Simulation summary

At the r²SCAN ΔSCF on r²SCAN+rVV10 geometries level, an O atom (in C6H20HfN3O3Sn; bonded to Sn and Hf; accepting an H bond from O) of the adsorbed product of the step Hf-O-H* + Sn(NMe2)4 → Hf-O-Sn(NMe2)3* + HNMe2 (earlier: HfCl4 binds at O-H and loses Cl as HCl, then H2O replaces the grafted group's Cl with OH, releasing HCl (three times)) on (101) face of alpha-cristobalite SiO2 carrying 4.9 hydroxyls per square nanometre as single silanols (coverage 0.61 × 10¹⁴ cm⁻²) (remark: its lab check passed, but had no case like this; the product may have lower forms) shows a BE(O 1s) relative to E_vac of the surface prior to adsorption (single-line experimental calibration) of 535.82 eV, a binding energy offset of the oxygen 1s photoemission peak from the substrate's own peak of -2.15 eV, an initial-state component of the O 1s binding energy shift with respect to the substrate line of -0.83 eV and a relaxation contribution to the O 1s chemical shift with respect to the substrate peak of -1.32 eV.